Calculated properties

Within HSE, L12 NbRh3 (-3% biaxial strain in the (111) plane, other dimensions held) is found to have a computed bandgap energy of 0.00 eV.
Within PET-OMAD-S (machine-learned potential), Ca2ZnGa3Al4 [P-4m2] is found to have a volume per atom of 19.4 Å^3/atom.
Within HSE, tetragonal TiZn2Si [#123] (+2% biaxial strain in the (001) plane) is found to have a lowest zone-centre optic mode frequency (negative when imaginary) of 151.9 cm^-1.
rhombohedral Ta2Ti3Ge [#166] was studied in r²SCAN+SOC, where its D(E) averaged from about 0.2 eV below to about 0.2 eV above E_F equals 1.216 states/eV per atom.
Ca2HgP2 [I4/mmm] was studied in BLYP, where its harmonic mean of the directional hole effective masses equals 0.409 m₀, its second-order elastic constant C11 equals 80.69 GPa, its second-order elastic constant C12 equals 17.52 GPa, its second-order elastic constant C13 equals 5.89 GPa and its second-order elastic constant C33 equals 98.98 GPa.
orthorhombic Ga4InN5 [#71] was studied in PBE0, where its bulk modulus B equals 233 GPa.
Within r²SCAN+D3(BJ)-ATM, cubic Na6OTe2 [#225] is found to have a harmonic mean of the directional hole effective masses of 1.527 m₀.
Within SevenNet-0 (machine-learned potential), tetragonal MgHgZn2Se4 [#121] is found to have a second-order elastic constant C44 of 24.28 GPa, a Poisson's ratio from the Hill-averaged bulk and shear moduli of 0.347, a longitudinal wave speed c_L in a polycrystal of 3.683 km/s, an aggregate shear-wave velocity V_S of 1.781 km/s and a Debye temperature from elastic constants of 200.6 K.